According to r2SCAN, Cs$_4$SnSe$_4$ (P$\bar{4}$3n) (ISPIN = 1) has an average volume per atom of 43.5 Å^3/atom.
According to r2SCAN+rVV10, Na$_2$CuSbSe$_4$ (I$\bar{4}$2m) has an average volume per atom of 27.6 Å^3/atom.
At the r2SCAN level, Ba$_3$Cu$_4$Si$_2$ (Cmmm) shows an average volume per atom of 25.1 Å^3/atom.
According to r2SCAN, Hf$_4$AsN$_4$Te (Pmmm) has an average volume per atom of 18.3 Å^3/atom.
At the LDA level, Sc$_{12}$V$_8$C$_{19}$ (R$\bar{3}$m) shows an average volume per atom of 10.8 Å^3/atom.
At the r2SCAN+rVV10 level, Cs2GaAlTe4 (C2/c) shows an average volume per atom of 39.0 Å^3/atom.
At the r2SCAN level, Li3SiS (R-3m) shows an average volume per atom of 16.0 Å^3/atom.
At the r2SCAN+rVV10 level, NaLi2Ti2Ga3 (P4/nmm) (no spin) shows an average volume per atom of 19.1 Å^3/atom.
At the r2SCAN level, Cr$_2$(CN$_2$)$_3$ (R$\bar{3}$c) shows an average volume per atom of 11.1 Å^3/atom.
According to r2SCAN+rVV10, In$_4$As$_3$S (I$\bar{4}$2m) has an average volume per atom of 28.6 Å^3/atom.
At the r2SCAN level, CuHgBe2InTe5 (P1) shows an average volume per atom of 27.8 Å^3/atom.
According to r2SCAN, AgVOF$_4$ (P2$_1$/c) has an average volume per atom of 13.0 Å^3/atom.
At the r2SCAN+rVV10 level, Rb3Zr2I7 (C2/c) shows an average volume per atom of 39.9 Å^3/atom.
According to r2SCAN, BaSn(BO$_3$)$_2$ (R$\bar{3}$) has an average volume per atom of 12.9 Å^3/atom.
At the MS2 level, Ba$_4$Nb$_2$O$_9$ (P321) shows an average volume per atom of 17.1 Å^3/atom.
According to r2SCAN, LaHfO$_3$F (Cc) has an average volume per atom of 14.3 Å^3/atom.